Simulation summary

## KAsF6 (space group R-3)
DFT-HSE06 results
calculated direct band gap: 8.15 eV

## HfO2: polar orthorhombic HfO2 with 1 C and 1 La added, and 1 Hf and 2 O removed, in charge state +1, structure 758e4f
PBEsol results
energy change from the start: -0.71 eV

## SmAlO3 (space group Pnma)
DFT-r2SCAN results
B$_0$: 200 GPa
measured: bulk modulus 198 GPa (perovskite, isotropic aggregate)

## NiPdO4 (space group P2/m)
DFT-HSE06 results
calculated direct band gap: 2.50 eV

## 4H polytype of SiC containing 10^17.5 Al dopant atoms/cm³ after 1800 °C growth in a 10^−1 bar hydrogen ambient with anion share 0.5 followed by annealing at 1200 °C
r2SCAN results
remark: hydrogen from H2 or its compound with the anion, whichever gives it the lower chemical potential
log₁₀ of the hole density in cm⁻³: 17.09
acceptor binding energy: 0.160 eV
log10(compensating charge concentration [cm^-3]): 12.59
log10 of the solubility limit in cm⁻³: 20.21
chemical-potential supersaturation: -1.74 eV

## RuIr$_2$ (space group P6$_3$/mmc)
DFT-r2SCAN results
mass density: 19.23 g cm⁻³
cohesive energy: 6.87 eV/atom
N(E$_F$): 0.864 per eV per atom

## Na4BaO3 (space group C2/m)
DFT-r2SCAN results
calculated VBM–CBM gap: 2.82 eV

## RbLi3Nb4O8 (space group P-3m1)
DFT-r2SCAN results
formation energy from the elements: -2.48 eV/atom